compound & case & theory & remark & result \\
\hline
the aqueous cleavage of the Ga-O bond of Ga(OH)2(H2O)-OSi(OH)3 (a cluster model of a silicate of Ga) by acid hydrolysis with H3O⁺ & 3 further explicit waters, etchant at 1 mol/L, hydrolysis & PBE0-D3(BJ)/SMD//B3LYP-D4 & this method missed its lab check; the change with temperature is unreliable; the metal has fewer neighbors than in many solids, so may react far more easily than its film; the metal may hold too few waters; ωB97M-V's barriers on metals are below measured ones; forms with a further bridge, which can be much lower, were left out & log10 of the Eyring rate per bond in s⁻¹ (80 °C, 1 mol/L of etchant) 7.7; log10 of the Eyring rate per bond in s⁻¹ (160 °C, 1 mol/L of etchant) 6.8 \\
polar orthorhombic (Pca21) Hf0.5Zr0.5O2 with Ce on 6.25% of the cation sites & (111) film at -3% biaxial strain, one quasi-random Hf15Zr15Ce2O64 cell, uniform polarization reversal through the tetragonal structure & PBEsol & not checked against measurements & switching barrier 35.5 meV per formula unit; energy of the reversed state relative to the start, with the dopants left in place 12.0 meV per formula unit; spontaneous polarization (half the charge switched along c) 56.8 μC/cm² \\
amorphous-phase InGaZnO$_4$ & Ga atom (neighbours O at 1.89, 1.94, 1.97 and 1.97 Å; H at 1.69 Å; nearest metal In at 3.00 Å; 1.69 Å from the defect) at an O vacancy holding one H (charge +1; as H on metal; the missing O was bonded to 2 In, 1 Ga and 1 Zn; nearest metals Ga at 2.0 Å, In at 2.3 Å, Zn at 2.3 Å, In at 2.4 Å and Zn at 3.3 Å) & LAK ΔSCF on r2SCAN geometries & not checked against measurements; a learned potential made the glass; without the cell's charged background, about 0.2 eV higher per unit of positive charge & core-level Ga 2p binding-energy shift (relative to its element's mean in the defect-free film) 0.50 eV \\
attack by HF(aq) on the SiON model cluster Si(OSiH$_3$)(NH$_2$)$_2$-NHSiH$_3$ with rupture of the Si–N bond & 3 additional explicit H₂O, etchant at 1 mol L⁻¹, associative reaction path & r2SCAN-D4/SMD//B3LYP-D4 & this method missed its lab check & Gibbs energy of the fourth transition state relative to the separated reactants (H transfer, 25 °C) -28.7 kJ/mol; Gibbs energy of the fourth intermediate relative to the separated reactants (adduct, 25 °C) -28.3 kJ/mol; Gibbs energy of the fifth transition state relative to the separated reactants (Si-N breaks, 25 °C) -22.2 kJ/mol; Gibbs energy of the product complex relative to the separated reactants (25 °C) -99.4 kJ/mol \\
formation of V(SiH$_2$Cl)Cl$_3$ from VCl$_4$ and SiH$_2$ via gas-phase insertion & - & collision theory for hard spheres 5 Å across & not checked against measurements; no saddle was found, and the real rate may be far lower; one step's saddle wasn't found in DFT; may be far slower at low pressure & log10 of an upper bound on the rate constant in cm³ molecule⁻¹ s⁻¹ (100 °C, high-pressure limit) -9.4; log10 of an upper bound on the rate constant in cm³ molecule⁻¹ s⁻¹ (200 °C, high-pressure limit) -9.3; log10 of an upper bound on the rate constant in cm³ molecule⁻¹ s⁻¹ (300 °C, high-pressure limit) -9.3; log10 of an upper bound on the rate constant in cm³ molecule⁻¹ s⁻¹ (400 °C, high-pressure limit) -9.2 \\
the reaction cymene* → cyclo[C(CH(CH3)2)CHCHC(CH2)CHCH]* + H* on Ru(0001) & cymene: p-cymene & r2SCAN+rVV10//rev-vdW-DF2 & the same calculation in rev-vdW-DF2 missed its lab check & activation barrier from the adsorbed reactant 0.23 eV; energy of the transition state relative to the gas-phase reactant -3.02 eV \\
Ru occupying Al sites at the coincidence-lattice interface of RuAl(110) against N-terminated TiN(111) & Al-site antisite (0.7 Å from the interface plane, one per 1.64 nm²), 13:21 commensurate cells, misorientation 11.3°, TiN strains 1.7% and -1.2% & r²SCAN & not checked against measurements; an idealized interface, with no sites tried inside the TiN & segregation energy from a substitutional site in bulk RuAl (negative if bound) 0.30 eV \\
gas-phase dissociation V(OiPr)3 → V(OiPr)2 + OiPr & - & B2GP-PLYP-D3(BJ)//ωB97X-D3(BJ) & not checked against measurements & bond dissociation energy at 0 K 3.55 eV \\
crystalline InGaZnO$_4$ (R3m) at a substitutional W doping level of 3.1×10²¹/cm³ (Zn-site fraction 25%) & host crystal with unmixed Ga and Zn layers at its undoped r2SCAN lattice constants, regularly spaced neutral dopants on sites with mirror symmetry only, without spin-orbit effects & LAK on r2SCAN geometries & not checked against measurements; another form is close in energy, and other methods may prefer it; its carriers are neither clearly free nor bound; the valence band edge is ill-defined & mean energy of the second-lowest majority-spin W d level in the conduction band (above the valence band edge) 4.42 eV; bottom of the second-lowest majority-spin W d level in the conduction band (above the valence band edge) 4.14 eV; top of the second-lowest majority-spin W d level in the conduction band (above the valence band edge) 4.67 eV; filling of the second-lowest majority-spin W d level in the conduction band 0.0 %; share on W of the second-lowest majority-spin W d level in the conduction band 53 % \\
Rh(CH$_2$CHCH$_2$)$_3$ adsorbed on Rh(111) already carrying 5.7 CO adsorbates per square nanometre & cell cross-section 1.57 nm^2 & rev-vdW-DF2 & this method missed its lab check on clean surfaces & adsorption energy (negative if bound) -2.26 eV \\
a-Si$_3$N$_4$ surface bearing 4.3 NH$_2$ groups and 4.3 NH groups per nm² & reaction N-H* + HfCp(NMe2)3 → N-Hf(C5H5)(NMe2)2* + HNMe2 (HfCp(NMe2)3 = (cyclopentadienyl)tris(dimethylamido)hafnium) at a full inhibitor layer of 2,2,6,6-tetramethyl-3,5-heptanedione (enol) (bound by Hthd + NH2* → C11H19O2* + NH3; 1.7 per nm²), simulation cell cross-section 1.16 nm² & rev-vdW-DF2//r2SCAN+rVV10 & not checked against measurements; from a constrained structure, not a true saddle; its edge-sharing tetrahedra may be unusually reactive; one patch of a glass that a learned potential made; the slab has a lower form & transition-state energy (relative to the separated reactants) 6.86 eV; activation barrier (from the adsorbed state) 7.53 eV; shift of the transition-state energy by the inhibitor (inhibited less uninhibited surface, each at its best site) 7.16 eV \\
the reaction CNH2* → CNH* + H* on Sc/Si-terminated ScSi(010) (axes c < a < b) & - & harmonic transition-state theory on rev-vdW-DF2 & this method missed its lab check on barriers; the program warned about an electronic state & log10 of the forward rate constant in s⁻¹ (200 °C) 6.1; log10 of the forward rate constant in s⁻¹ (300 °C) 7.5; log10 of the forward rate constant in s⁻¹ (400 °C) 8.4 \\
baddeleyite-type HfO$_2$ & H$_{\mathrm{i}}$ center, charge 0, spin 1/2, about C1 symmetry, nucleus: Hf with 7 O at 2.04 to 2.25 Å, 4.29 Å from the atom with the most spin & HSE06 & this charge is never the stable one & net spin on the atom (in its Voronoi cell) 0.006 electrons; net p spin on the atom (in its PAW sphere) 0.001 electrons; net d spin on the atom (in its PAW sphere) 0.006 electrons \\
La,F-codoped t-Hf$_{0.5}$Zr$_{0.5}$O$_2$ (P42/nmc) with 3.12% La on the cation sublattice and 1.56% F on the anion sublattice & unstressed, disorder represented by a single Zr$_{16}$Hf$_{15}$LaO$_{63}$F quasirandom cell & r2SCAN+rVV10 & not checked against measurements & shortest edge of the pseudocubic cell 5.087 Å; middle edge of the pseudocubic cell 5.092 Å; longest edge of the pseudocubic cell 5.209 Å \\
SiH$_3$I(ads) → SiH$_3$(ads) + I(ads) on Si-terminated RhSi(011) (MnP type, axes b < a < c) & - & RPBE//rev-vdW-DF2 & no saddle was found on the path & energy of the proposed path's top relative to the gas-phase reactant 0.19 eV \\
cuprite Cu$_2$O & H$_{\mathrm{i}}$ center, global-minimum configuration found for each charge state & HSE06 & the supercell may bias an open shell's anisotropy; not checked against measurements & lowest principal value of the elastic dipole (positive if it expands the crystal) (charge 0) 1.2 eV; middle principal value of the elastic dipole (positive if it expands the crystal) (charge 0) 1.2 eV; highest principal value of the elastic dipole (positive if it expands the crystal) (charge 0) 3.1 eV \\